First-principles data

* amorphous SiO2 with 4.1 OH per nm², band of the O-H stretch of weakly hydrogen-bonded OH bonded to Si (one mode per cell) at the reacting site after the step O-H* + O-Hf(NEtMe)3* → (O)2Hf(NEtMe)2* + HNEtMe (earlier: Hf(NEtMe)4 binds at O-H and loses NEtMe as HNEtMe), 1.5 nm² cell: PBEsol (remark: one small patch, and a learned potential made the glass; the product may have lower forms) mean length of the stretching bonds 0.977 Å
* otherwise clean Si(001)-2×1, with its top layer of Ge, band of the antisymmetric Si-H stretch of SiH2 bonded to two Ge (one mode per cell) at the reacting site before the step SiH2* → SiH* + H* (bridging neighbouring atoms of two dimers in one row (Ge and Ge)), cell area 2.4 nm²: PBEsol mean length of the stretching bonds 1.508 Å